DFT results

With r²SCAN, we obtain for interstitial hydrogen in amorphous InGaZnO4 quenched at 3 K/ps (q = +1, H attached to an O that binds In at 2.22 Å, In at 2.25 Å and Zn at 2.32 Å, with the second-nearest O 1.93 Å from H) (remark: a learned potential made the glass; this method's wavenumbers just missed their lab check) a harmonic O-H stretch wavenumber of 3545 cm-1, a O-H bond length of 0.976 Å and a Bader charge of H of 0.60 e.
Calculations on interstitial H in amorphous In-Ga-Zn-O with an In:Ga:Zn atomic ratio of 1:4:1 (charge -1 (hydroxyl), O–Ga bond lengths 1.91 and 1.95 Å, H to next O 1.98 Å) with r²SCAN (remark: a learned potential made the glass; this method's wavenumbers just missed their lab check) yield a harmonic O-H stretch wavenumber of 3466 cm-1, a O-H bond length of 0.980 Å and a Bader charge of H of 0.63 e.
With r²SCAN, we obtain for H_i defect in amorphous In-Zn oxide, cation ratio In:Zn = 1:2 (-1 charge state, OH with O bonded to Zn×3 (2.00/2.03/2.13 Å), d(H···O) = 2.68 Å to the next O) (remark: a learned potential made the glass; this method's wavenumbers just missed their lab check) a harmonic O-H stretch wavenumber of 3623 cm-1, a O-H bond length of 0.970 Å and a Bader charge of H of 0.54 e.
Calculations on interstitial H in amorphous In-Ga-Zn-O with an In:Ga:Zn atomic ratio of 10:1:1 (charge -1 (hydroxyl), O–In bond lengths 2.10 and 2.18 Å, H to next O 2.39 Å) with r²SCAN (remark: a learned potential made the glass; this method's wavenumbers just missed their lab check) yield a harmonic O-H stretch wavenumber of 3699 cm-1, a O-H bond length of 0.969 Å and a Bader charge of H of 0.59 e.
Calculations on interstitial H in amorphous In-Ga-Zn-O with an In:Ga:Zn atomic ratio of 2:2:1 (charge -1, H bonded to an O whose neighbours are Ga at 2.00 Å, In at 2.23 Å, In at 2.59 Å, next O at 2.36 Å from the H) with r²SCAN (remark: a learned potential made the glass; this method's wavenumbers just missed their lab check) yield a harmonic O-H stretch wavenumber of 3678 cm-1, a O-H bond length of 0.969 Å and a Bader charge of H of 0.59 e.
With r²SCAN, we obtain for interstitial H in amorphous In-Ga-Zn-O with an In:Ga:Zn atomic ratio of 1:3:6 (-1 charge state, OH with O bonded to Zn×3 (2.06/2.12/2.14 Å), d(H···O) = 2.92 Å to the next O) (remark: a learned potential made the glass; this method's wavenumbers just missed their lab check) a harmonic O-H stretch wavenumber of 3725 cm-1, a O-H bond length of 0.967 Å and a Bader charge of H of 0.57 e.
With r²SCAN, we obtain for H_i defect in amorphous In-Ga oxide, cation ratio In:Ga = 1:2 (charge +1, H bonded to an O whose neighbours are Ga at 2.08 Å, In at 2.23 Å, In at 2.35 Å, next O at 1.53 Å from the H) (remark: a learned potential made the glass; this method's wavenumbers just missed their lab check) a harmonic O-H stretch wavenumber of 2836 cm-1, a O-H bond length of 1.007 Å and a Bader charge of H of 0.60 e.
With r²SCAN, we obtain for interstitial H in amorphous In-Ga-Zn oxide (In:Ga:Zn = 2:3:1) (charge +1, as a hydroxyl whose O is bonded to Ga at 1.97 Å, Ga at 1.97 Å, with the next O 2.18 Å from H) (remark: a learned potential made the glass; this method's wavenumbers just missed their lab check) a harmonic O-H stretch wavenumber of 3604 cm-1, a O-H bond length of 0.974 Å and a Bader charge of H of 0.60 e.
With r²SCAN, we obtain for H_i defect in amorphous In-Ga oxide, cation ratio In:Ga = 2:1 (charge +1 (hydroxyl), O–Ga bond lengths 1.91 and 1.95 Å, H to next O 1.54 Å) (remark: a learned potential made the glass; this method's wavenumbers just missed their lab check) a harmonic O-H stretch wavenumber of 2719 cm-1, a O-H bond length of 1.016 Å and a Bader charge of H of 0.64 e.
With r²SCAN, we obtain for hydrogen interstitial (H_i) in amorphous In2O3 (charge -1 (hydroxyl), O–In bond lengths 2.15 and 2.17 Å, H to next O 2.0 Å) (remark: a learned potential made the glass; this method's wavenumbers just missed their lab check) a harmonic O-H stretch wavenumber of 3580 cm-1, a O-H bond length of 0.974 Å and a Bader charge of H of 0.60 e.
With r²SCAN, we obtain for H_i defect in amorphous In-Zn oxide, cation ratio In:Zn = 1:5 (q = -1, H attached to an O that binds Zn at 2.03 Å, Zn at 2.04 Å and In at 2.42 Å, with the second-nearest O 1.69 Å from H) (remark: a learned potential made the glass; this method's wavenumbers just missed their lab check) a harmonic O-H stretch wavenumber of 3025 cm-1, a O-H bond length of 1.001 Å and a Bader charge of H of 0.62 e.
With r²SCAN, we obtain for H_i defect in amorphous In-Ga oxide, cation ratio In:Ga = 1:5 (charge +1 (hydroxyl), O–Ga bond lengths 1.88 and 2.03 Å, H to next O 1.93 Å) (remark: a learned potential made the glass; this method's wavenumbers just missed their lab check) a harmonic O-H stretch wavenumber of 3688 cm-1, a O-H bond length of 0.966 Å and a Bader charge of H of 0.60 e.
With r²SCAN, we obtain for interstitial H in amorphous In-Ga-Zn-O with an In:Ga:Zn atomic ratio of 5:1:3 (net charge -1, hydroxide with Ga–O = 1.84 Å, Zn–O = 2.14 Å, In–O = 2.28 Å, shortest noncovalent H···O distance 1.54 Å) (remark: a learned potential made the glass; this method's wavenumbers just missed their lab check) a harmonic O-H stretch wavenumber of 2556 cm-1, a O-H bond length of 1.026 Å and a Bader charge of H of 0.64 e.
With r²SCAN, we obtain for interstitial H in amorphous In-Ga-Zn-O with an In:Ga:Zn atomic ratio of 4:1:1 (charge +1, H bonded to an O whose neighbours are Ga at 2.00 Å, In at 2.18 Å, In at 2.51 Å, next O at 1.77 Å from the H) (remark: a learned potential made the glass; this method's wavenumbers just missed their lab check) a harmonic O-H stretch wavenumber of 3173 cm-1, a O-H bond length of 0.993 Å and a Bader charge of H of 0.61 e.
Calculations on interstitial H in amorphous In-Ga-Zn-O with an In:Ga:Zn atomic ratio of 2:1:3 (-1 charge state, OH with O bonded to In×3 (2.17/2.24/2.45 Å), d(H···O) = 1.93 Å to the next O) with r²SCAN (remark: a learned potential made the glass; this method's wavenumbers just missed their lab check) yield a harmonic O-H stretch wavenumber of 3468 cm-1, a O-H bond length of 0.979 Å and a Bader charge of H of 0.59 e.
Calculations on H_i defect in amorphous In-Zn oxide, cation ratio In:Zn = 1:1 (+1 charge state, OH with O bonded to In×3 (2.15/2.24/2.36 Å), d(H···O) = 1.36 Å to the next O) with r²SCAN (remark: a learned potential made the glass; this method's wavenumbers just missed their lab check) yield a harmonic O-H stretch wavenumber of 1907 cm-1, a O-H bond length of 1.065 Å and a Bader charge of H of 0.63 e.